Formula	Space group	System	Functional	Remark	Result
amorphous In-Ga-Zn oxide (In:Ga:Zn = 2:1:2)	-	In atom (bonded to 5 O; to 6 O without the defect; 2.12 Å from the defect) at an O vacancy with one H 2.1 Å away (charge -1; as H on metal; the missing O was bonded to 3 In and 1 Zn; the metals nearest to the vacant site are Zn at 1.7 Å, In at 1.7 Å, In at 2.1 Å, In at 2.6 Å and Zn at 3.6 Å)	HSE06 on r²SCAN geometries	such values missed their lab check, which had only other elements; a learned potential made the glass; it may ionize in a larger cell; metals trap two of the electrons, and in HSE06 such forms are almost never as stable as charge +1	indium-115 quadrupolar coupling C_Q 206 MHz
wurtzite GaN	P6_3mc	fluorine-scandium pair (F(N)–Sc(Ga)), lowest-energy structure taken separately for each charge	DD-r²SCAN	not checked against measurements	lowest principal value of the elastic dipole tensor for q = +2, E_F = E_VBM (positive = expansive) 7.3 eV; second-largest principal value of the elastic dipole tensor P_ij at q = +2 with the Fermi level at the valence band edge (positive sign for expansion) 16.9 eV; maximum eigenvalue of the elastic dipole tensor P_ij for q = +2 and E_F = E_VBM (positive = expansive) 17.8 eV
Ga dangling bond back-bonded to three N atoms near the interface of SiO2 on the polar faces of GaN	-	0.7 Å into the GaN from interface 1, the Ga face, (0001), of GaN against SiO2, total charge 0, reaction: Ga-Cl + H2O → Ga-OH + HCl	HISS	one path at one site in one model; not checked against measurements	energy of the reaction's starting structure, taking the isolated uncharged passivated site plus H2O in vacuum as zero -1.05 eV; E_TS − [E(neutral passivated site) + E(H2O, gas)] 0.97 eV; energy of the reaction end point, taking the isolated charge-neutral passivated site plus H2O(g) as zero 0.64 eV
H2/In0.5Ga0.5As(110) adsorption system with a bare substrate	-	undissociated, 0.69 molecules/nm²	r²SCAN+rVV10	this method missed its lab check; the alloy is an ordered stand-in	adsorption energy, defined as E(adsorbate/surface) − E(surface) − E(free adsorbate) -0.09 eV
α-cristobalite SiO2(101) with 4.9 single silanols per nm²	-	band of the bend of OH bonded to Ru (mixed with the torsion of OH bonded to Si; one mode per cell) at the reacting site after the step O-Ru(C5H5)(CO)2* + H2O → O-Ru(OH)(CO)2* + CpH (earlier: RuCpEt(CO)2 binds at O-H and loses Et as C2H6), 1.6 nm² cell	r²SCAN+rVV10	such values missed their lab check in r2SCAN+rVV10; the product may have lower forms	band position (harmonic approximation) 841 1/cm; harmonic wavenumber with deuterium substituted for hydrogen 638 1/cm
bare monoclinic ZrO2(001)	-	ordered monolayer of the amine C6H7N (R-NH2 → RNH2*, R = phenyl), 2.48 molecules per nm², 2 per cell	rev-vdW-DF2	this kind of calculation missed its lab check; such tilts were far too large; includes a rearrangement of the surface	avg. tail tilt vs. surface normal 38.5 °
CoSi2(111) surface reaction CoH(PF3)4* → Co(PF3)4* + H* (Si-terminated slab, 6.1 at./nm² of preadsorbed Si)	-	surface cell area 1.49 nm²	r²SCAN+rVV10//rev-vdW-DF2	this method puts whole depositions too far uphill; the surface itself rearranges	Δ_rE for separately adsorbed species -1.58 eV
wurtzite AlN	-	boron-magnesium pair (B(Al)–Mg(Al)), charge +1, spin 1, about Cs symmetry, nucleus: B with 3 N at 1.48 to 1.53 Å, part of the defect, 2.76 Å from the atom with the most spin	HSE06	in a test radical the isotropic part was over 25% off the all-electron value	smallest-magnitude principal value of the ¹¹B hyperfine tensor 0.04 MHz; principal ¹¹B hyperfine coupling constant with the second-largest absolute value -0.39 MHz; largest-magnitude principal value of A(¹¹B) 0.68 MHz; core contribution to A_iso(¹¹B) 0.41 MHz
hydroxylated α-Al2O3(0001) with a bridging OH density of 15.3 nm⁻²	-	band of the symmetric C-H stretch of CH3 bonded to O (2 modes per cell) at the reacting site after the step O-H* + SiPh(OMe)3 → O-SiPh(OMe)2* + MeOH, cell area 1.4 nm²	PBEsol	not checked against measurements; the product may have lower forms	I_IR per cell (E ⊥ surface) 50 km/mol
non-crystalline Ga-Zn oxide of metal composition Ga:Zn = 1:5	-	O atom (neighbours Ga at 1.82 Å (which has 4 O), Zn at 1.93 Å (4 O), Zn at 1.96 Å (3 O); 2.5 Å from the defect) at an O vacancy (charge 0; the missing O was bonded to 1 Ga and 3 Zn; nearest metals Zn at 1.5 Å, Zn at 1.6 Å, Zn at 1.6 Å, Ga at 2.6 Å and Zn at 3.2 Å)	r²SCAN with half a core hole	such values missed their lab check; a learned potential made the glass	O K-edge XAS onset shift vs. the same atom in the defect-free structure -0.71 eV; O K-edge XAS centroid shift vs. the same atom in the defect-free structure -0.05 eV
Ge interstitial in amorphous SiBCN with an H content of 8%	-	E_F at midgap	r2SCAN	not checked against measurements; the glass is a bond-switching model; no lower charge was tried; the guest binds to a flaw of the glass in some cells	thermodynamically stable charge state 0.00 e
AlCl3 on Al/Sc-terminated Al3Sc(111) with 7.7 preadsorbed Br atoms/nm²	-	surface cell area 1.16 nm²	RPBE//rev-vdW-DF2	the same calculation in rev-vdW-DF2 missed its lab check on clean surfaces	energy of adsorption (negative = exothermic) 0.07 eV
monoclinic HfO2	P21/c	Sc on Hf's site next to a vacancy of O, on the O site with 4 Hf neighbours at a mean 2.20 Å, net spin 0 μB at charge -1 and 1 μB at charge -2	HISS	the pair isn't bound at some charges; the host also self-traps holes; such values missed their lab check	full width at half maximum of the emission band at 0 K for hole capture at charge -2 0.48 eV
α-quartz GeO2	P3121	P on Ge's site next to Y on Ge's site, charge +1, spin 1/2, about C1 symmetry, nucleus: Y with 6 O at 2.04 to 3.00 Å, part of the defect, 2.48 Å from the atom with the most spin	HSE06	a lower, rearranged state exists; the isotropic part lacks core polarization	⁸⁹Y hyperfine A-tensor eigenvalue of smallest magnitude 4.81 MHz; ⁸⁹Y hyperfine A-tensor eigenvalue of second-largest magnitude 4.89 MHz; ⁸⁹Y HFC principal value (largest in magnitude) 5.01 MHz
MgZn3Se4	P-43m	Gd on Zn's site, an ordered alloy	DD-RSH-CAM + a hydrogenic model with r²SCAN's band mass	this method missed its lab check; 4f levels left out	(1+/0) CTL above the VBM 3.34 eV; (1+/0) CTL below the CBM 0.03 eV
4H-CSi	P6_3mc	substitutional phosphorus on the carbon site adjacent to substitutional vanadium on the silicon site, 4H stacking, q = +2, on lattice sites C (4 × Si, d = 1.89 Å) and Si (4 × C, d = 1.88–1.89 Å)	r2SCAN	-	avg. Bader charge (3 C sites, 2.2 Å from defect center) -2.29 e; avg. Bader charge (3 Si sites, 2.9 Å from defect center) 2.65 e; avg. Bader charge (3 C sites, 3.4 Å from defect center) -2.73 e; q_Bader(C) for one atom 3.5 Å from the defect center (lower of 2 distinct values at this distance) -2.72 e; net Bader charge of one carbon atom located 3.5 Å from the center of the defect, for the higher-valued of 2 kinds of site there -2.64 e; avg. Bader charge (3 Si sites, 3.5 Å from defect center) 2.70 e
gas-phase dissociative ionization e⁻ + MnCp(CO)(SMe2) → MnCp(SMe2)⁺ + CO + 2 e⁻	-	-	B2GP-PLYP-D3(BJ)//ωB97X-D3(BJ)	not checked against measurements; spin-contaminated	thermochemical threshold at 0 K 5.67 eV
beta-Ga2O3	C2/m	Mo on Ga's site, on the Ga site with 6 O neighbours at a mean 2.00 Å, net spin 0 μB at charge +3 and 1 μB at charge +2, in a metastable form at charge +3	HSE06	such barriers missed their lab check, and real ones can be far lower	non-radiative electron-capture barrier by Marcus theory, starting from charge state +3 0.89 eV
gaseous RhMe(CO)3	-	name: tricarbonyl(methyl)rhodium	binary-encounter-Bethe (BEB) theory on G0W0 levels//ωB97X-D3(BJ)	not checked against measurements	Maxwellian-averaged ionization rate coefficient at an electron temperature of 2 eV 6.7e-16 m³/s; Maxwellian-averaged ionization rate coefficient at an electron temperature of 3 eV 4.5e-15 m³/s; Maxwellian-averaged ionization rate coefficient at an electron temperature of 5 eV 2.6e-14 m³/s; Maxwellian-averaged ionization rate coefficient at an electron temperature of 10 eV 1.3e-13 m³/s
β-ZrF4(100) carrying one extra ZrF4 formula unit	-	ligand transfer F* + CCl4 → Cl* + CFCl3, which hands Cl to the added Zr atom (originally bonded to 6 F), 1.54 nm² surface cell	rev-vdW-DF2//r²SCAN+rVV10	r2SCAN+rVV10 missed its lab check on barriers; the saddle may be that of another motion	activation energy from the adsorbed state 0.51 eV; TS energy relative to separated reactants 0.22 eV; reverse barrier from the adsorbed products 0.22 eV; overall energy barrier, desorption included (largest energy rise from any state to any later state) 0.60 eV
N on O's site in amorphous In-Zn oxide (In:Zn = 1:2)	-	Fermi level at the conduction band minimum, against ½N2 and ½O2	HSE06 (relaxed in HSE06)	a learned potential made the glass; not checked against measurements, and a related check on crystals missed	std. dev. of formation energy over sites, q = +1 0.43 eV
(Al_Mg)_2(V_Mg)_1 in rock-salt MgO, 16-f.u. cell	-	stress-free I4/mmm structure, most stable ordering found, pseudocubic frame with a ≤ b ≤ c	r²SCAN+rVV10	this method missed its lab check	frequency of the a-polarised soft phonon 139 1/cm; soft TO mode frequency for E ∥ b 304 1/cm; ω_soft (E ∥ c) 304 1/cm; relative contribution of the soft mode to the lattice dielectric constant along a 0.77; soft-mode dielectric strength normalised to the sum over all polar phonons (E ∥ b) 0.11; soft-mode fraction of the ionic dielectric tensor component ε_ion,cc 0.11
reaction Zr(CH3CH(CH2)CH3)F3* + H* → ZrF3* + CH3CH(CH3)CH3* on Al-terminated D023-ZrAl3(110)	-	-	rev-vdW-DF2	-	transition-state Zr–C bond length for the bond being broken 2.41 Å; d(C–H) at the transition state for the incipient bond 1.61 Å; abs(ν_imag) at the TS, rigid slab 922 1/cm; net charge on the adsorbate at the saddle point (Bader partitioning) -1.16 e; zero-point energy correction to the forward activation energy -0.03 eV
amorphous In-Ga-Zn-O (In:Ga:Zn = 1:3:6)	-	O atom (bonded to 1 In, 2 Ga and 1 Zn; 3.43 Å from the defect) at an O vacancy (charge +2; the missing O was bonded to 2 Ga and 2 Zn; nearest metals Zn at 2.1 Å, Ga at 2.5 Å, Zn at 2.5 Å, Ga at 3.3 Å and Ga at 3.3 Å)	r2SCAN	such values missed their lab check; a learned potential made the glass; includes a lasting rearrangement of the glass	¹⁷O quadrupolar coupling constant C_Q -1.44 MHz; asymmetry parameter of the nuclear quadrupole interaction 0.58